TiN (100), bare, MoF6 adsorbed on a full inhibitor layer of acetylacetone (enol) (bound by Hacac → C5H7O2* + ½ H2; 3.4 per nm²), 1.78 nm² cell
functional: r2SCAN+rVV10
remark: not checked against measurements; its electronic state is in doubt; the adsorbed precursor is ionized, so this holds only at about one per cell
energy of molecular adsorption, with negative values meaning bound: -2.21 eV

beta-Si₃N₄, complex formed by Ti at the Si position and a N monovacancy, charge 0, spin 1/2, on the N site with 3 Si at a mean 1.73 Å, about Cs symmetry, nucleus: N with 3 Si at 1.76 to 1.77 Å and 1 Ti at 2.75 Å, 2.75 Å from the atom with the most spin
functional: DD-PBE0 on HSE06 geometries
isotropic hyperfine parameter A_iso of ¹⁴N: 20.3 MHz
axial part b of the ¹⁴N hyperfine interaction (A∥ = a_iso + 2b): 2.22 MHz
quadrupolar coupling constant C_Q for nitrogen-14: -2.09 MHz
net spin within the atom's Voronoi cell: 0.048 electrons

AlN(0001), with three F for every four top Al atoms, etch step *AlF + HF(g) → *AlF-F + H (on 1 N) (HF splitting its H-F bond), at a site with one N that starts bonded to Al at 1.91, Al at 1.91, Al at 1.91 and Al at 1.91 Å, 1.00 nm² cell
functional: r2SCAN+rVV10
remark: the polar slab has an unscreened field
ZPE correction to E_ads (before reaction): 0.07 eV
ΔZPE of reaction, from isolated reactants to product: 0.12 eV

monoclinic HfO2 [P21/c], B on Hf's site, charge -1, B relaxed off the site, like an interstitial beside a vacancy, no free-carrier scattering, 1e20 defects/cm³
functional: r2SCAN + T-matrix and Boltzmann transport
remark: this method missed its lab check on dopants that give free carriers; the defect's scattering is probably a little low; the host's anharmonic force constants fit less well than usual
mode-averaged phonon-defect scattering rate at 1.5 THz with only the interatomic force constants (IFCs) perturbed: 14 ns⁻¹
mode-averaged phonon-defect scattering rate at 2 THz with only the interatomic force constants (IFCs) perturbed: 61 ns⁻¹
mode-averaged phonon-defect scattering rate at 3 THz with only the interatomic force constants (IFCs) perturbed: 100 ns⁻¹
mode-averaged phonon-defect scattering rate at 4 THz with only the interatomic force constants (IFCs) perturbed: 94 ns⁻¹
mode-averaged phonon-defect scattering rate at 6 THz with only the interatomic force constants (IFCs) perturbed: 120 ns⁻¹
mode-averaged phonon-defect scattering rate at 8 THz with only the interatomic force constants (IFCs) perturbed: 120 ns⁻¹

ligand-exchange equilibrium [Ge(OH)₅]⁻ + C₃H₄O₄ ⇌ [Ge(C₃H₂O₄)(OH)₃(H₂O)]⁻ + H₂O in water, ligand, in any protonation state: malonate
functional: LC-ωPBE-D3(BJ)/SMD//B3LYP-D4 with no outer waters
remark: not checked against measurements, and ωB97M-V/SMD's mean absolute error on binding constants is 8.1 log units
log K at 25 °C: 5.5

the gas-phase dissociation SiHClBrI → SiHClI + Br
functional: r2SCAN-D4//ωB97X-D3(BJ)
remark: not checked against measurements
BDE(0 K): 3.77 eV

2H-MoSe₂ [P6₃/mmc], Cl at an interstitial site
functional: DD-RSH-CAM
shortest Cl–Se bond length, q = +1: 2.25 Å
shortest Cl–Se bond length, q = -1: 2.71 Å

gas-phase dissociative ionization e⁻ + SnCl3(OMe) → SnCl3 + OCH3⁺ (rearranged) + 2 e⁻
functional: PBE0-D3(BJ)//ωB97X-D3(BJ)
remark: not checked against measurements
thermodynamic threshold energy at 0 K: 10.18 eV

(N₂)_i in a-InZnO (In:Zn = 1:5), mean over sites beside voids, Fermi level at the conduction band minimum, against N2 gas
functional: r2SCAN
remark: a learned potential made the glass; not checked against measurements; without dispersion
E^f (q = 0): 1.48 eV

the gas-phase dissociative ionization e⁻ + Al(NH2)2 → Al(NH2)⁺ + NH2 + 2 e⁻
functional: ωB97M-V//ωB97X-D3(BJ)
remark: not checked against measurements
thermodynamic threshold energy at 0 K: 10.95 eV

2H-WSe₂, Ti at the W position, 2H polytype, at the measured lattice, charge -2
functional: r2SCAN
remark: such values missed their lab check, which had only other elements
initial-state Se 3d core-level binding-energy shift relative to the perfect crystal, averaged over 6 atoms 2.5 Å from the defect center: -1.23 eV
initial-state W 4f core-level binding-energy shift relative to the perfect crystal, averaged over 6 atoms 3.3 Å from the defect center: -0.87 eV
initial-state Se 3d core-level binding-energy shift relative to the perfect crystal, averaged over 3 atoms 4.1 Å from the defect center: -0.69 eV

amorphous InGaZnO₄ surface with an OH density of 6.9 nm⁻², reaction O-GaEt2* + H2O → O-GaEt(OH)* + C2H6 (co-reactant's ligand exchange; following O-H* + GaEt3 → O-GaEt2* + C2H6; the grafted Ga is bonded to two O of the surface), 1.16 nm² cell
functional: rev-vdW-DF2//r2SCAN+rVV10
remark: r2SCAN+rVV10 missed its lab check on barriers; a lower path may exist; one patch of a glass that a learned potential made
TS energy vs. separated reactants: 0.48 eV
backward barrier from the adsorbed products: 1.57 eV